Computed values

PBEsol on HSE06 geometries run on α-quartz silica in P3_221, trigonal, C substitutional on Si complexed with a S substitutional on O (CSi–SO), charge -1, spin 1/2, about C1 symmetry, nucleus: S with 1 Si at 1.97 Å, part of the defect, 3.05 Å from the atom with the most spin (remark: a lower, rearranged state exists; the isotropic part lacks core polarization) finished: isotropic ³³S hyperfine constant = 11.3 MHz, anisotropic ³³S hyperfine parameter b (A∥ = a + 2b) = 0.90 MHz
HSE run on baddeleyite (zirconia), S substitutional on O (SO), charge +3, spin 1/2, on the O site with 3 Zr at a mean 2.09 Å, about C1 symmetry, nucleus: S with 1 O at 1.64 Å and 4 Zr at 2.52 to 3.09 Å, part of the defect and with the most spin (remark: this charge is never the stable one; the isotropic part lacks core polarization) finished: isotropic ³³S hyperfine constant = 97.2 MHz, anisotropic ³³S hyperfine parameter b (A∥ = a + 2b) = 60.4 MHz
PBEsol on HSE06 geometries run on diamond cubic silicon in Fd-3m, cubic, substitutional S atom complexed with a substitutional Sb atom (SSi–SbSi), charge 0, spin 1/2, about C3v symmetry, nucleus: S with 3 Si at 2.31 Å, part of the defect, 2.31 Å from the atom with the most spin (remark: the cell is far too small for this state; the isotropic part lacks core polarization) finished: isotropic ³³S hyperfine constant = 94.0 MHz, anisotropic ³³S hyperfine parameter b (A∥ = a + 2b) = 1.60 MHz
HSE run on boron nitride in F-43m, cubic, S substitutional on N complexed with a B monovacancy (SN–VB), charge -1, spin 1/2, about C3v symmetry, nucleus: S with 3 B at 1.84 Å, part of the defect and with the most spin (remark: the isotropic part lacks core polarization) finished: isotropic ³³S hyperfine constant = 431 MHz, anisotropic ³³S hyperfine parameter b (A∥ = a + 2b) = 34.8 MHz
DD-PBE0 on HSE06 geometries run on β-gallium oxide in C2/m, monoclinic, Mg substitutional on Ga complexed with a S substitutional on O (MgGa–SO), charge 0, spin 1/2, on the O site with 3 Ga at a mean 1.91 Å and the Ga site with 6 O at a mean 2.00 Å, about C1 symmetry, nucleus: S with 2 Ga at 2.21 to 2.33 Å, 1 O at 2.49 Å and 1 Mg at 2.55 Å, part of the defect and with the most spin (remark: this charge is never the stable one; the isotropic part lacks core polarization) finished: isotropic ³³S hyperfine constant = 58.2 MHz, anisotropic ³³S hyperfine parameter b (A∥ = a + 2b) = 63.3 MHz